First-principles data

r²SCAN+rVV10 predicts that Hf2Ta5Ge2C6 (space group P-3m1) has a net magnetization of 0.0 Bohr magnetons per atom.
r²SCAN+rVV10 predicts that Ag1 Al1 As2 Li2 (space group #134) has a net magnetization of 0.0 Bohr magnetons per atom.
DFT-r2SCAN predicts that Be3 Ni9 Si4 (space group #123) has a net magnetization of 0.0 Bohr magnetons per atom.
DFT-r2SCAN predicts that Ca1 Li1 Mg1 Pd13 Si2 (space group #99) (remark: the magnetic order is undecided) has a net magnetization of 0.0 Bohr magnetons per atom.
r²SCAN+rVV10 predicts that Be7 O6 S1 (space group #173) has a net magnetization of 0.0 Bohr magnetons per atom.
r²SCAN+rVV10 gives Br1 Ge4 Y3 (space group #59) (remark: the magnetic order is undecided) a net magnetization of 0.0 Bohr magnetons per atom.
DFT-r2SCAN gives O4 Pa1 Sm1 (space group #141) (remark: 4f moments left out) a net magnetization of 0.0 Bohr magnetons per atom.
DFT-r2SCAN gives N5 Nb1 Ti4 (space group #139) a net magnetization of 0.0 Bohr magnetons per atom.